{"compound": "ordered InP0.5Sb0.5", "space_group": "R3m", "method": "MACE-MPA-0 (machine-learned potential)", "lowest Γ-point phonon frequency excluding acoustic modes (imaginary reported as negative) [cm-1]": 42.99}
{"compound": "NbSi2", "space_group": "Cmcm", "system": "+2.4% biaxial strain in the (001) plane", "method": "DFT-PBEsol", "lowest Γ-point phonon frequency excluding acoustic modes (imaginary reported as negative) [cm-1]": 87.26}